DFT results

## gaseous ReBr
ωB97M-V//PBE0-D3(BJ) results
remark: a ground state's spin is unsure
energy of the septet relative to the quintet: 4.1 kJ/mol